| Formula | Space group | Method | Result |
|---|---|---|---|
| Mg3IrIn3Ge2 | P-62m, #189 | r2SCAN meta-GGA | reflectance (450 nm) 56 %; reflectance (550 nm) 55 %; reflectance (633 nm) 58 %; reflectance (650 nm) 57 % |
| Sr2Mg5Ag4 | Immm, #71 | r2SCAN meta-GGA | interband ε2 (0.5 eV) 114; interband ε2 (0.75 eV) 61; interband ε2 (1 eV) 34; interband ε2 (1.25 eV) 22; interband ε2 (1.5 eV) 15; interband ε2 (2 eV) 8.2 |
| Sr3La3YTe8 | R-3m, #166 | r²SCAN+rVV10 | shear modulus 22.9 GPa; Young's modulus 57.9 GPa; Poisson ratio 0.26; density 5.39 g/cm³; hydrostatic bulk modulus 40.6 GPa; universal anisotropy index 1.8 |
| HfNi7 | Fm-3m, #225 | r2SCAN meta-GGA | plasma frequency 3.51 eV; rms Fermi velocity 2.53 ×10⁵ m/s; resistivity times mean free path 12.3 ×10⁻¹⁶ Ω m²; spin polarisation of current 8 % |
| Ca3LaTe4 | Cmmm, #65 | r²SCAN+rVV10 | unscreened plasma energy of free electrons 2.94 eV; least unscreened plasma energy over polarisations 2.76 eV; lowest plasmon 1.10 eV; interband onset 1.22 eV; width of clear window above plasmon 0.12 eV; sunlight absorbed by an opaque piece 75 % |
| In3Te | P4/mmm, #123 | r²SCAN+rVV10 | elastic constant (C11) 55.2 GPa; elastic constant (C12) 16.4 GPa; elastic constant (C13) 28.0 GPa; elastic constant (C33) 59.2 GPa; elastic constant (C44) 11.1 GPa; elastic constant (C66) 11.5 GPa |
| MgSn | Amm2 | r2SCAN meta-GGA | formation energy -0.02 eV/atom |
| LaPdSb | P63/mmc, #194 | r²SCAN+rVV10 | sunlight absorbed by an opaque piece 52 %; daylight through a 10 nm film 32 %; width of hyperbolic range 0.00 eV; mean interband ε2 from 800 to 2500 nm 12 |
| Ac2ScCrO6 | P21/c, #14 | r²SCAN+U | net magnetic moment 0.00 μB/atom |
| FrGdSe4 | P4/nbm | r²SCAN+rVV10 | formation energy -1.35 eV/atom |
| Zr3PdCu2Al3 | P-62m, #189 | r2SCAN meta-GGA | elastic constant (C11) 223 GPa; elastic constant (C12) 81.4 GPa; elastic constant (C13) 104 GPa; elastic constant (C33) 206 GPa; elastic constant (C44) 101 GPa |
| RhPd2Cu | P4/mmm, #123 | r2SCAN meta-GGA | shear modulus 79.8 GPa; Young's modulus 211 GPa; Poisson ratio 0.32; density 11.3 g/cm³; hydrostatic bulk modulus 194 GPa; universal anisotropy index 0.85 |
| Rb2LaBiSe4 | P2/m, #10 | r²SCAN shifted to the HSE06 gap with spin–orbit coupling | refractive index at long wavelengths 2.63; electronic permittivity 6.90; refractive index at 589 nm 3.18; birefringence at long wavelengths 0.270; birefringence at 589 nm 0.629; onset of direct absorption at 1 per μm 2.10 eV |
| GeIrTe | P21/c | r2SCAN meta-GGA | formation energy -0.45 eV/atom |
| CdV2O4 | I41/a, #88 | r²SCAN+U | electron mass (in the ab plane) 44 m_e; electron mass (along c) 19 m_e |
| LuMo6Se8 Chevrel phase | - | r2SCAN meta-GGA | unscreened plasma energy of free electrons 1.28 eV; least unscreened plasma energy over polarisations 0.84 eV; lowest plasmon 21.43 eV; sunlight absorbed by an opaque piece 60 %; daylight through a 10 nm film 26 %; width of hyperbolic range 0.00 eV |